Calculated properties

orthorhombic SrCaNb2O6 (strontium calcium niobium oxide) [Pmn21], +1.5% uniaxial strain along [010] | PBEsol+DMFT | largest long-lived d-shell local moment in the paramagnetic state: 0.225 Bohr magnetons | max. instantaneous d moment: 1.498 Bohr magnetons | mass enhancement m*/m: 1.277
tetragonal Zr3TiO8 (zirconium titanium oxide) [I-42m] | PBEsol+DMFT | largest long-lived d-shell local moment in the paramagnetic state: 0.000 Bohr magnetons | max. instantaneous d moment: 1.185 Bohr magnetons
Ta5VAu2 [P-4m2] | PBEsol+DMFT | largest long-lived d-shell local moment in the paramagnetic state: 1.131 Bohr magnetons | max. instantaneous d moment: 2.130 Bohr magnetons | mass enhancement m*/m: 1.446
Ni2In3 [P-3m1] | PBEsol+DMFT | largest long-lived d-shell local moment in the paramagnetic state: 0.037 Bohr magnetons | max. instantaneous d moment: 0.953 Bohr magnetons | mass enhancement m*/m: 1.214
triclinic PdO2F2 [P-1], +0.8% biaxial strain in the (100) plane | PBEsol+DMFT | largest long-lived d-shell local moment in the paramagnetic state: 0.033 Bohr magnetons | max. instantaneous d moment: 1.158 Bohr magnetons
rhombohedral Fe3CoSi4 (iron cobalt silicide) [R3], +2.4% biaxial strain in the (0001) plane | PBEsol+DMFT | largest long-lived d-shell local moment in the paramagnetic state: 0.462 Bohr magnetons | max. instantaneous d moment: 1.669 Bohr magnetons | mass enhancement m*/m: 1.611
rhombohedral CuSiF6 [R-3] | PBEsol+DMFT | largest long-lived d-shell local moment in the paramagnetic state: 0.962 Bohr magnetons | max. instantaneous d moment: 0.981 Bohr magnetons
L21 FeCo2Ge | PBEsol+DMFT | largest long-lived d-shell local moment in the paramagnetic state: 2.537 Bohr magnetons | max. instantaneous d moment: 2.733 Bohr magnetons